r2SCAN+rVV10 run on bare InP(110) surface, etch step CH2F2(g) → CH2F (on 1 P) + F (on 1 In) (CH2F2 breaking its C-F bond), 1.47 nm² cell finished: F-C distance at the transition state (a bond that the reaction breaks) = 1.89 Å, lower bound on the transition state's imaginary frequency = 471 cm-1
DD-PBE0 on HSE06 geometries run on gallium monoarsenide (GaAs), Ga monovacancy complexed with a Si-for-Ga substitution (VGa–SiGa), charge -1, spin 1/2, about C1 symmetry, nucleus: As with 4 Ga at 2.46 to 2.50 Å, 4.08 Å from the atom with the most spin finished: quadrupole coupling eQVzz/h of ⁷⁵As = 16.5 MHz, net spin on the atom (in its Voronoi cell) = 0.044 electrons
rev-vdW-DF2 run on Sb on 1L 1T-HfS2 (one adsorbed atom) (remark: not checked against measurements) finished: adsorption energy from the free atom (negative if bound) = -0.783 eV
r2SCAN molecular dynamics run on initially bare Si(111), with adatoms and rest atoms (2×2), then modified (added H: 2.6 per nm²), recoil ejection of SiH from the surface, kick along the outward normal to the group SiH as a whole, which has 3 Si-Si bonds to the surface and whose Si lies 2.86 Å below the highest atom, 1.54 nm² cell at 0 K, one trajectory after a recoil of 8.937 eV finished: force pulling the SiH back (at 7.12 fs) = 3.55 eV/Å, force pulling the SiH back (at 14.88 fs) = 5.09 eV/Å, force pulling the SiH back (at 24.45 fs) = 3.91 eV/Å, force pulling the SiH back (at 36.15 fs) = 1.99 eV/Å, force pulling the SiH back (at 52.06 fs) = 1.46 eV/Å, force pulling the SiH back (at 75.76 fs) = 0.73 eV/Å
rev-vdW-DF2 run on loss of one H atom from adsorbed CH2CHCHC to the Al/Ru-terminated RuAl(110) surface, leaving CHCHCHC* and H* (remark: not checked against measurements) finished: reaction energy (each species adsorbed separately) = -0.33 eV
r²SCAN run on Mg2Pd (space group Fd-3m, cubic), r2SCAN structure finished: product ρλ of resistivity and mean free path (constant mean free path) = 16.6 ×10⁻¹⁶ Ω m²
HSE06-D3(BJ)//r2SCAN+rVV10 run on a-Si3N4 surface at coverages of 4.3 nm⁻² for NH2 and 4.3 nm⁻² for NH, etch step (*N)2(*NH)SiF + HF(g) → (*N)2SiF2 + *NH2 (HF breaking the Si-N back bond (to *NH)), at the Si that starts bonded to F at 1.61, N at 1.70, N at 1.78 and N at 1.82 Å, whose 1.70 Å bond breaks, 1.16 nm² cell (remark: not checked against measurements; a proton is already shared or passed in the adsorbed state; one patch of a glass that a learned potential made; one site of one small amorphous model; the surface is metastable, as it has a lower form) finished: adsorption energy before reaction (negative if bound) = -0.71 eV
rev-vdW-DF2 run on Ag solute at the Mo(110)∥BLG coincidence-lattice interface, one solute atom per 1.12 nm², matched at 16:22 surface cells, rotated by 6.2°, graphene strained by -0.1% and -2.6% (remark: not checked against measurements; an idealized interface, with no sites tried inside the graphene) finished: segregation energy from a substitutional site in bulk Mo (negative if bound) (most stable site) = -1.30 eV
LAK on r2SCAN geometries run on a-In-Zn-O (cation ratio In:Zn = 2:1), O atom (bonded to 3 In and 1 Zn; 2.80 Å from the defect) at an O vacancy (charge +2; the missing O was bonded to 3 In; nearest metals In at 2.3 Å, In at 2.3 Å, In at 2.4 Å, Zn at 3.1 Å and In at 3.6 Å) (remark: such values missed their lab check; a learned potential made the glass) finished: quadrupole coupling C_Q of ¹⁷O = 2.54 MHz
ωB97M-V//ωB97X-D3(BJ) run on reactant complex of the gas-phase addition MoO2Br2 + SiH3N(CH3)2 → MoO(N(CH3)2)(SiH3O)Br2, singlet (remark: not checked against measurements) finished: enthalpy at 298 K relative to the separated reactants = -58.1 kJ/mol
DFT-LDA run on tetragonal (P42/nmc) ZrO2 with La on 3.12% of the cation sites and H on 1.56% of the anion sites, stress-free, one quasi-random Zr31LaO63H cell (remark: not checked against measurements) finished: shortest edge of the pseudocubic cell = 5.048 Å, middle edge of the pseudocubic cell = 5.048 Å, longest edge of the pseudocubic cell = 5.127 Å
transition-state theory on RPBE//r2SCAN+rVV10 run on H-covered Ge(110) with one adatom bound to each topmost Ge, etch step (*Ge)(*GeH)2Ge(OCH3) + HF(g) → (*Ge)(*GeH)GeF(OCH3) + *GeH2 (HF breaking the Ge-Ge chain bond), 1.36 nm² cell (remark: r2SCAN+rVV10 missed its lab check on barriers) finished: log10 of the rate of crossing the barrier in s⁻¹ (from the gas at 1 Torr, per free site, 25 °C) = -29.2, log10 of the rate of crossing the barrier in s⁻¹ (from the gas at 1 Torr, per free site, 250 °C) = -15.4, log10 of the rate of crossing the barrier in s⁻¹ (from the gas at 1 Torr, per free site, 600 °C) = -8.0, log10 of the rate constant of crossing the barrier in s⁻¹ (from the adsorbed state, 25 °C) = -21.8